Computed values

Ge4 Pb1 Si3 (#38); DFT-PBE; a 4.091 angstrom; b lattice parameter 8.229 angstrom; c-axis length 11.62 angstrom